Computed values

| crystal | space group | case | theory | remark | ²⁷Al isotropic hyperfine coupling constant [MHz] | b(²⁷Al) = (A∥ − A_iso)/2 [MHz] |
|---|---|---|---|---|---|---|
| wurtzite aluminum nitride | - | B_Al-H_i pair, charge 0, spin 1/2, about Cs symmetry, nucleus: Al with 4 N at 1.88 to 1.92 Å and 1 B at 2.46 Å, 2.46 Å from the atom with the most spin, mean of 2 alike | PBEsol on HSE06 geometries | this charge is never the stable one; the isotropic part lacks core polarization | 0.56 | 4.83 |
| alpha-Al2O3 | R-3c | Cl on O's site next to N on O's site, charge +1, spin 1/2, about C1 symmetry, nucleus: Al with 4 O at 1.75 to 2.13 Å, 1 N at 2.02 Å and 1 Cl at 2.15 Å, 2.02 Å from the atom with the most spin | DD-PBE0 on HSE06 geometries | the isotropic part lacks core polarization | 1.48 | 2.92 |